Task: estimate the vdW-DF2 result for PtS4Zr (P2/m) (+0.75% (100) biaxial strain).
Answer: mean electron mass 0.46 m_e

Q: What does MS2 give for sodium iron arsenide (P4/nmm) (-2.4% (001) biaxial strain) (remark: doubtful: the average over energy may be far from the value at the Fermi level itself, and can even change the other way)?
A: The density of states within about 0.2 eV of the Fermi level is 0.493 states/eV per atom.

Task: estimate the PBE result for CaHfS2Sb2 (P4mm).
Answer: calculated band gap 0.00 eV

Task: estimate the r2SCAN result for caesium platinide (P63/mmc).
Answer: calculated smallest direct gap 2.070 eV